Simulation summary

Mo(110) with adsorbed Mo(CH2CHCHCH2)(CH2CHCCH2) by r²SCAN+rVV10//rev-vdW-DF2 (remark: the same calculation in rev-vdW-DF2 missed its lab check) -> formation energy relative to Mo(s), CH4(g) and H2(g) 5.88 eV
Ca-doped monoclinic HfO2 (P21/c) with Ca on 3.12% of cation sites and charge-compensating vacancies on 1.56% of O sites, -1% biaxial strain relative to the polar phase's (111) plane, lowest-energy orientation for this phase, one Hf31CaO63 SQS cell by r²SCAN+rVV10 (remark: not checked against measurements; the monoclinic phase is strongly distorted) -> mean static dielectric constant at fixed strain 21.8, out-of-plane static dielectric constant at constant strain, long axis about 55° and twofold axis about 55° off the film normal, the normal lying in its acute angle 19.7, orientationally averaged ε∞ 4.51, ε_min^S (static, smallest principal value) 15.0, intermediate principal value of the clamped static dielectric tensor 20.7, largest principal low-frequency dielectric constant, clamped (fixed strain) 29.7
amorphous Al2O3 with 7.2 OH per nm², Mo(CO)6 adsorbed on a full inhibitor layer of iodoethane (bound by EtI + H* → C2H5* + HI; 4.5 per nm²), 1.11 nm² cell by transition-state theory on ωB97M-V//r²SCAN+rVV10 (remark: not checked against measurements; one patch of a glass that a learned potential made; the slab has a lower form; with estimated vibrations) -> Ea(molecular desorption, 250 °C) in the Arrhenius rate law 0.56 eV, log10 of the molecular desorption rate constant in s⁻¹ at 150 °C 9.7, log10 of the molecular desorption rate constant in s⁻¹ at 250 °C 11.0, log10 of the molecular desorption rate constant in s⁻¹ at 350 °C 11.8
N vacancy close to the Al0.25Ga0.75N(0001)/Al2O3 interface, 4.0 Å into the Al0.25Ga0.75N from interface 1, the Ga face, (0001), of Al0.25Ga0.75N against Al2O3, total charge +2, reaction: H in the N vacancy → the vacancy + H on a nearby anion by HISS + transition-state theory with a kT/h prefactor (remark: one path at one site in one model; not checked against measurements) -> log10(kf/s⁻¹) with zero-point energy correction at 125 °C -20.0, log10(kf/s⁻¹) with zero-point energy correction at 400 °C -6.3
a-InGaZnO4 surface, no adsorbates, etch step *In + *OH + HBr(g) → *In-Br + H2O(g) (HBr turning OH into H2O, with its Br going to In; once the site has reacted with 1 HBr), 1.16 nm² surface cell by transition-state theory on HSE06-D3(BJ)//r²SCAN+rVV10 (remark: not checked against measurements; one patch of a glass that a learned potential made; the reference surface relaxed to a lower form) -> log10 of the pseudo-first-order rate constant in s⁻¹ per free site, from the gas at 1 Torr and 600 °C 3.9, log10 of the kinetic constant in s⁻¹ for the adsorbed molecule passing over the barrier at 25 °C 5.9, log10 of the kinetic constant in s⁻¹ for the adsorbed molecule passing over the barrier at 250 °C 8.7, log10 of the kinetic constant in s⁻¹ for the adsorbed molecule passing over the barrier at 600 °C 10.2
GaAs (F-43m), Si on As's site at the Ga core of the 90° Shockley partial, Burgers vector 1/6⟨112⟩, line along ⟨110⟩, glide plane (111), core structure: glide set, with the double-period reconstruction, one defect per 16.0 Å of line by HSE06 on r²SCAN geometries (remark: not checked against measurements; includes the potential of a charged line, which depends on the cell) -> core-site defect level (+1/-1) above bulk Ev 0.74 eV
breaking of the Si–O bond in the SiO2 model compound SiF3-OSiH3 by HF combined with HCl under aqueous conditions, with 3 extra water molecules treated explicitly, 1 mol L⁻¹ preassembled etchant, via an associative pathway by B3LYP-D4/C-PCM (remark: this method missed its lab check) -> increase in Gibbs energy at 25 °C across the pair of points setting the barrier in ωB97M-V 54.9 kJ mol⁻¹
the (33-62) twin boundary in WC-type MoP by LAK + Landauer transport (remark: the same calculation in r2SCAN missed its lab check on pure metals' clean boundaries) -> resistance–area product (RA) 3.47 fΩ m², mean electron reflectivity 67.8 %, area-normalised Landauer conductance, G/A 0.1956 ×10¹⁵ S/m²
isolated slab with 6 metal-atom layers built from bulk P42/nmc ZrO2 in the (101) orientation, indexed on a 3.6 × 3.6 × 5.2 Å cell, bare, doped with 1 La for Zr and 1 interstitial H per 45 Å² cell, dopants in the middle layers by PBEsol on r²SCAN+rVV10 geometries (remark: not checked against measurements) -> energy of solution of hexagonal La2O3 with uptake of H2O and formation of monoclinic ZrO2 0.186 eV per La, unsigned change in vacuum-level step relative to the undoped film 0.31 eV
gallium(III) nitride (GaN), molybdenum interstitial defect, most stable geometry for each charge state by r²SCAN (remark: not checked against measurements) -> relaxation volume in charge state +1 with the Fermi level at the valence band maximum 18.8 Å3, defect relaxation volume in charge state +1 at EF = E_CBM 24.5 Å3, biaxial strain coefficient of the formation energy ((001) plane, tensile strain positive) in charge state +1, Fermi energy at the valence-band maximum -427 meV/%, formation energy strain slope, uniaxial tension ∥ [100], q = +1, EF − E_VBM = 0 -144 meV/%
amorphous SiO2 surface with OH at an areal density of 4.1 nm⁻², Si atom (in C4H12NSi; bonded to N and 2 C, and to O of the surface) of the adsorbed product of the step O-H* + SiMe2(NMe2)2 → O-SiMe2(NMe2)* + HNMe2, at a coverage of 0.69/nm² by r²SCAN+rVV10 (remark: one small patch, and a learned potential made the glass; the surface is metastable, as it has a lower form; the product may have lower forms) -> Si-N bond distance 1.77 Å, Si-C bond distance 1.85 Å, Si–O bond length to the surface 1.64 Å, vertical offset Δz from the highest non-H atom of the pre-adsorption surface 0.9 Å
vacancy-compensated Ba-doped Pca2₁ Hf0.5Zr0.5O2, Ba on 3.12% of cation sites and vacancies on 1.56% of O sites, 0 GPa, Zr16Hf15BaO63 quasirandom supercell, single configuration by r²SCAN+rVV10 -> average effective coordination number of O 3.3, average length of bonds to O 2.136 Å
germanium (Ge), substitutional titanium impurity, net spin moment: 0 μB for charge 0, 1 μB for charge -1 by HSE06 (remark: such values missed their lab check) -> FWHM at 0 K of the luminescence from electron capture by a centre of charge 0 0.05 eV, emission FWHM at 0 K for hole capture in charge state -1 0.05 eV
RuSi (Pm-3m) by GGA-PBEsol -> unit-cell edge length a 2.911 Å [experimental value: a = 2.9 Å (α, CsCl type)]
reaction Ir(hfac)(CO)2* + H* → Ir(CO)2* + Hhfac* on Ir(111), Hhfac: hexafluoroacetylacetone (enol), hfac: hexafluoroacetylacetonate by RPBE//rev-vdW-DF2 (remark: the saddle is only one stage's, and another may be higher; DFT didn't follow the whole path) -> ΔE‡ from the separately adsorbed reactants 1.14 eV
adsorbed OH on the Si-terminated (112) surface of tetragonal WSi2, surface cell area 1.24 nm² by r²SCAN+rVV10//rev-vdW-DF2 (remark: not checked against measurements; the surface itself rearranges) -> mean reaction energy per adsorbate for forming the adlayer from H2O(g) and H2(g), at 7.2 nm⁻² -1.33 eV, mean reaction energy per adsorbate for forming the adlayer from H2O(g) and H2(g), at 9.6 nm⁻² -1.26 eV, mean reaction energy per adsorbate for forming the adlayer from H2O(g) and H2(g), at 12.1 nm⁻² -1.20 eV, mean reaction energy per adsorbate for forming the adlayer from H2O(g) and H2(g), at 14.5 nm⁻² -1.08 eV
gaseous SbH2(NHMe), name: dihydrido(methylamido)antimony by B2GP-PLYP-D3(BJ)//ωB97X-D3(BJ) (remark: not checked against measurements; the ion is at best metastable) -> EA (adiabatic) -0.39 eV, VDE of the anion 0.64 eV
HfO2(-111) (monoclinic, chlorinated surface, 9.2 Cl/nm²), ligand transfer Cl* + BBr3 → Br* + BClBr2, which hands Br to a top Hf atom (originally bonded to 4 O and 3 Cl), 1.31 nm² surface cell by transition-state theory on ωB97M-V//r²SCAN+rVV10 (remark: r2SCAN+rVV10 missed its lab check on barriers; a lower path may exist; includes the strain of a crowded layer) -> log10 of the pseudo-first-order rate constant in s⁻¹ per free site, from the gas at 1 Torr and 150 °C -14.6, log10 of the pseudo-first-order rate constant in s⁻¹ per free site, from the gas at 1 Torr and 250 °C -11.7, log10 of the pseudo-first-order rate constant in s⁻¹ per free site, from the gas at 1 Torr and 350 °C -9.7, log10 of the kinetic constant in s⁻¹ for the adsorbed molecule passing over the barrier at 150 °C -7.8, log10 of the kinetic constant in s⁻¹ for the adsorbed molecule passing over the barrier at 250 °C -4.0, log10 of the kinetic constant in s⁻¹ for the adsorbed molecule passing over the barrier at 350 °C -1.4
single interstitial Al atom in a-SiOCN:H with 11% H, 0 charge state, average over supercells by r²SCAN+rVV10 on r²SCAN geometries (remark: not checked against measurements; the glass is a bond-switching model; a lower path may be missing) -> ΔE‡ for 10 Å migration from the lowest-energy site 2.88 eV
the gas-phase dissociation Si(NCO)3 → Si(NCO)2 + NCO by B2GP-PLYP-D3(BJ)//ωB97X-D3(BJ) (remark: not checked against measurements) -> energy required to break the bond at T = 0 K 3.41 eV
cubic diamond (carbon), substitutional titanium impurity, neutral charge state by HSE06 (remark: from a small supercell, whose images affect the defect strongly) -> smallest eigenvalue of the on-site force-constant matrix of Ti 20.3 eV/Å², Ti self-force constant in the principal direction of intermediate stiffness 60.5 eV/Å², maximum principal value of the onsite force-constant tensor Φii of the titanium atom 60.5 eV/Å²
β-Si3N4(0001) with 6.0 NH2 and 6.0 NH per nm², band of the antisymmetric Si-N stretch of NH bonded to two Si (one mode per cell) at the reacting site before the step N-H* + MoCl5 → N-MoCl4* + HCl, 1.5 nm² cell by r²SCAN+rVV10 (remark: such values missed their lab check in r2SCAN+rVV10; less sure, as it couples to atoms that were held) -> harmonic vibrational frequency 949 cm⁻¹
osmium (Os) (P6_3/mmc, hexagonal), substrate-free layer, 1.73 nm thick, parallel to the (0001) plane, decomposed using atomic-sphere projections, conduction along [11-20] at 300 K, film of 8 atomic planes by r²SCAN -> relative contribution of atomic layer 1 from the top to the ballistic conductance 17.1 %, relative contribution of atomic layer 2 from the top to the ballistic conductance 10.5 %, relative contribution of atomic layer 3 from the top to the ballistic conductance 10.9 %, relative contribution of atomic layer 4 from the top to the ballistic conductance 11.5 %
the reaction Cu(acac)* + O* → Cu(CH3C(O)CHC(CH2)O)* + OH* on Cu(111), acac: acetylacetonate by harmonic transition-state theory on r²SCAN+rVV10//rev-vdW-DF2 (remark: the same calculation in rev-vdW-DF2 missed its lab check on barriers) -> log10 of the forward rate constant in s⁻¹ at 200 °C, per site at unit coverages 6.9, log10 of the forward rate constant in s⁻¹ at 300 °C, per site at unit coverages 7.7, log10 of the forward rate constant in s⁻¹ at 400 °C, per site at unit coverages 8.3, log10 of the site-normalized backward rate constant in s⁻¹ at unit coverages, 300 °C 6.5